Simulation summary

monoclinic ZrO2 (space group P21/c), Ga on Zr's site next to Ge on Zr's site, charge 0, spin 1/2, about C1 symmetry, nucleus: Zr with 7 O at 2.07 to 2.24 Å, 3.89 Å from the atom with the most spin | r2SCAN on HSE06 geometries (remark: a lower, rearranged state exists; the isotropic part is numerically unsure by about 3 MHz; the isotropic part lacks core polarization; in a test radical the isotropic part was over 25% off the all-electron value) | ⁹¹Zr isotropic hyperfine coupling constant 1.69 MHz
ordered Hf0.5Zr0.5O2 (space group No. 7), F_O–W_Hf pair, polar orthorhombic phase, Hf and Zr in alternate (001) planes, charge -1, spin 1, on the O site with 2 Hf and 1 Zr at a mean 2.11 Å, about C1 symmetry, nucleus: Zr with 7 O at 2.07 to 2.34 Å and 1 W at 2.81 Å, 2.81 Å from the atom with the most spin | PBEsol on HSE06 geometries (remark: hardly checked against measurements for such a metal; the isotropic part is numerically unsure by about 3 MHz; the isotropic part lacks core polarization) | ⁹¹Zr isotropic hyperfine coupling constant 1.99 MHz
HfO2 (space group No. 29), Zr_Hf–V_O pair, charge +1, spin 1/2, on the O site with 3 Hf at a mean 2.10 Å, about C1 symmetry, nucleus: Zr with 6 O at 2.11 to 2.21 Å, part of the defect and with the most spin | HSE06 (remark: the isotropic part is numerically unsure by about 3 MHz; the electron may be partly the host's own; the isotropic part lacks core polarization) | ⁹¹Zr isotropic hyperfine coupling constant -128 MHz
zircon-type ZrSiO4, N_O defect, charge +2, spin 1/2, about C1 symmetry, nucleus: Zr with 7 O at 2.02 to 2.45 Å and 1 N at 2.21 Å, 2.21 Å from the atom with the most spin | DD-PBE0 on HSE06 geometries (remark: a lower, rearranged state exists; the isotropic part is numerically unsure by about 3 MHz; the isotropic part lacks core polarization) | ⁹¹Zr isotropic hyperfine coupling constant 6.48 MHz
alpha-Al2O3, Ge_Al–Zr_Al pair, charge -1, spin 1/2, about C3 symmetry, nucleus: Zr with 6 O at 2.01 to 2.18 Å, part of the defect, 2.68 Å from the atom with the most spin | HSE06 (remark: the isotropic part is numerically unsure by about 3 MHz; the isotropic part lacks core polarization) | ⁹¹Zr isotropic hyperfine coupling constant -27.6 MHz
cubic Y2O3 (space group No. 206), Zr_Y defect, charge 0, spin 1/2, on the Y site with 6 O at a mean 2.28 Å, about C3 symmetry, nucleus: Zr with 6 O at 2.17 to 2.25 Å, part of the defect and with the most spin | DD-PBE0 on HSE06 geometries (remark: hardly checked against measurements for such a metal; much of the isotropic part may be the PAW potential's error; the isotropic part is numerically unsure by about 3 MHz; the orbital term is left out, and may be large; the isotropic part lacks core polarization) | ⁹¹Zr isotropic hyperfine coupling constant -49.4 MHz